Computed values

YB$_6$ (space group Pm$\bar{3}$m, No. 221), C$_{B}$, 8.33% C doping by r²SCAN → avg. dopant–NN distance (5 neighbors) 1.658 Å, relative change in volume per atom -2.018 %
Mg4AsBr3Cl2 (space group P-62m), Mg-site Cu (Cu_Mg) (next to 2 As and 3 Br), 6.25% Cu-doped by r²SCAN (remark: doubtful: the cell's symmetry or starting geometry may have kept it from a lower structure) → avg. dopant–NN distance (5 neighbors) 2.821 Å, relative change in volume per atom 0.967 %